DFT results

According to rev-vdW-DF2//r2SCAN+rVV10, the reaction Si-H* + Al(iBu)3 → Si-Al(iBu)2* + isobutane (ligand exchange on a hydrogen-ended surface) on Si(100)-(2×1), with one H on each dimer atom (1.18 nm² cell) (remark: not checked against measurements) has a reactant adsorption energy (negative if bound) of -0.86 eV, an overall reaction energy ΔE (isolated reactants → isolated products) of -1.04 eV, a reaction energy ΔEr before product desorption, referenced to the separated reactants of -1.33 eV and a gaseous product desorption energy of 0.29 eV.

At the rev-vdW-DF2//r2SCAN+rVV10 level, the reaction Ga(CH3)3(g) + H* → Ga(CH3)2* + CH4(g) (exchange with a surface group; the molecule's C atom bonds to the surface group's H atom, and the rest of the molecule stays on the surface) at a surface N atom on H-covered InN(000-1) (H on three top atoms in four, 1.30 nm² cell) (remark: not checked against measurements) shows an adsorption energy before reaction (negative if bound) of -1.56 eV, a reaction energy ΔE, separated reactants → separated products of -0.71 eV, an energy of the adsorbed products relative to the separated reactants, before desorption of -0.88 eV and a product desorption energy of 0.17 eV.

According to r2SCAN+rVV10, the reaction In-O-H* + SiCl4 → In-O-SiCl3* + HCl (next cycle's ligand exchange; following O-H* + InMe3 → O-InMe2* + CH4 and then O-InMe2* + H2O → O-InMe(OH)* + CH4 and then O-InMe(OH)* + H2O → O-In(OH)2* + CH4; the grafted In is bonded to one O and one OH of the surface) on OH-terminated α-cristobalite SiO2(101) with 4.9 OH nm⁻² as single silanols (A_cell = 1.63 nm²) (remark: not checked against measurements; the starting surface has a lower form) has a reactant adsorption energy (negative if bound) of -0.51 eV and a reaction energy at the best site found, after byproduct desorption and relative to the separated reactants of -0.66 eV.

According to r2SCAN+rVV10, the etch step (*N)2(*NH)SiCl + HF(g) → (*N)2SiClF + *NH2 (HF breaking the Si-N back bond (to *NH)) on β-Si3N4(0001) with 6.0 Cl and 6.0 NH per nm² (1.50 nm² cell) (remark: not checked against measurements) has a reactant adsorption energy (negative if bound) of -0.17 eV.

At the r2SCAN+rVV10 level, the reaction O-H* + ZnMe2 → O-ZnMe* + CH4 (first ligand exchange) on (-111) surface of monoclinic HfO2, hydroxylated with 2.3 terminal and 2.3 bridging OH per nm² (A_cell = 1.31 nm²) (remark: not checked against measurements; includes a rearrangement of the surface; the reference surface relaxed to a lower form) shows a reactant adsorption energy (negative if bound) of -1.38 eV.

At the RPBE//r2SCAN+rVV10 level, the reaction ZnEt2 → ZnEt* + Et* (dissociative adsorption) on clean (100) surface of MgO (in-plane supercell area 1.41 nm²) (remark: not checked against measurements) shows an adsorption energy before reaction (negative if bound) of 0.32 eV.

According to RPBE//r2SCAN+rVV10, the etch step (*Ge)(*GeF)2GeF + NH3(g) → (*Ge)(*GeF)2Ge(NH2) + HF(g) (NH3 replacing F) on F-terminated Ge(110) with one F per top-layer Ge atom (1.36 nm² slab cell) (remark: not checked against measurements) has an adsorption energy before reaction (negative if bound) of -0.47 eV, an overall reaction energy, separated reactants to separated products of 0.34 eV, a best-site net reaction energy including product desorption, relative to the separated reactants of 0.21 eV, a ΔE from separated reactants to adsorbed products, prior to desorption of 0.29 eV and an E_des of the gaseous product of 0.05 eV.

At the r2SCAN+rVV10 level, the ligand transfer F* + BI3 → I* + BFI2, which hands I to a top Zn atom (originally bonded to 4 F and 1 O) on (10-10) surface of fluorinated wurtzite-type ZnO, 11.9 F atoms/nm² (1.34 nm² slab cell) (remark: not checked against measurements; the surface is metastable, as it has a lower form) shows an adsorption energy before reaction (negative if bound) of -1.51 eV, a ΔE from separated reactants to adsorbed products, prior to desorption of -1.64 eV and a net reaction energy including product desorption, relative to the separated reactants, for the lowest-energy surface form found of -1.67 eV.